We ran r2SCAN on Sr2RhIrZn6 (R-3m) and found that its enthalpy of formation is -0.38 eV/atom. We ran r2SCAN on Mg5Au6Ga (Immm, orthorhombic) (remark: metallic, and in good metals electrons carry most of the heat) and found that its Pugh's ratio B/G is 3.30, its longitudinal sound velocity v_L is 3.50 km s⁻¹, its transverse wave speed c_T is 1.63 km s⁻¹, its average speed of sound is 1.83 km s⁻¹, its Debye temperature is 211 K and its amorphous limit of the lattice thermal conductivity is 0.56 W/m-K.